Calculated properties

At the r2SCAN level, IrCuAl2 (1 1 0) in Cmme (4.3 Å thick film) shows an electron work function of 4.75 eV. According to PET-MAD-S 1.6 (machine-learned potential), TiNbAlC in P63mc has an arithmetic mean of the Voigt and Reuss shear moduli of 117.5 GPa, a VRH Young's modulus of 281.3 GPa, an elastic stiffness c11 of 309.5 GPa, an elastic stiffness c12 of 66.96 GPa, an elastic stiffness c13 of 97.79 GPa and an elastic stiffness c33 of 251.4 GPa.